compound, space group, functional, remark, electronic thermal conductivity by Wiedemann Franz at 300 K [W/(m K)], bulk over shear modulus, longitudinal sound speed [km/s], transverse sound speed [km/s], mean sound speed [km/s], Debye temperature [K], minimum lattice thermal conductivity [W/(m K)]
tetragonal V₅RhSi₂, "P4̄m2, No. 115", r2SCAN, "metallic, and in good metals electrons carry most of the heat", 17, 1.72, 7.66, 4.38, 4.87, 621, 1.7
tetragonal Sc₂Ni₂In, "P4/mbm, No. 127", r2SCAN, "metallic, and in good metals electrons carry most of the heat", 24, 2.32, 5.16, 2.70, 3.02, 350, 0.89
tetragonal Sc₃Mg₂Ag, "P4/mmm, No. 123", r2SCAN, "metallic, and in good metals electrons carry most of the heat", 24, 1.87, 5.31, 2.97, 3.30, 350, 0.79
Mg2Pd3Sn, P-3m1, r2SCAN, "metallic, and in good metals electrons carry most of the heat", 86, 3.01, 4.57, 2.19, 2.46, 289, 0.77